crystal	symmetry	case	theory	remark	result
Cu$_3$La$_2$Sr$_4$Ba$_6$O$_6$N$_6$	#71	-	PBEsol	-	ΔE$_f$ -1.56 eV atom⁻¹
InNa$_3$Te$_2$	#224	-	HSE06	-	calculated E$_g$ 0.00 eV
LuLaSi$_2$Se$_6$	#146	-	r²SCAN	-	bulk modulus B 19 GPa
Pt$_3$Ni$_5$W$_4$	#3	(010) face, NM calculation	r²SCAN	-	γ$_{surf}$ 2.58 J m⁻²
YBiSeS2	R3m	-	HSE06	-	calculated E$_g$ 1.65 eV
GaKTe$_2$	#140	(100) face	r²SCAN	-	γ$_{surf}$ 0.21 J m⁻²
RhBiS	#198	-	r²SCAN+rVV10	-	total magnetic moment per atom 0.00 μB/atom
W$_2$SrO$_6$	#12	-	r²SCAN+U	the magnetic order is undecided	total magnetic moment per atom 0.22 μB/atom
RuNbAs	#216	-	HSEsol	-	calculated direct band gap 2.47 eV; calculated band-gap energy (incl. SOC) 0.96 eV; density ρ 8.86 g/cm³; E$_{hull}$ (compound itself excluded from the hull) 7 meV/atom
AlIn$_3$N$_4$	#31	(010) face	the study of adsorption in HSE06 (starting from r²SCAN's structures)	-	HSE06 ΔE$_{ads}$(O) 2.19 eV; HSE06 ΔE$_{ads}$(S) -0.44 eV; ΔΔE_ads(O − S) from HSE06 hybrid DFT 2.64 eV
Cs2PrTe2I	P-3m1	-	r²SCAN+rVV10	-	ΔE$_f$ -1.69 eV atom⁻¹
TaInF$_6$	#206	-	r²SCAN	-	ΔE$_f$ -3.13 eV atom⁻¹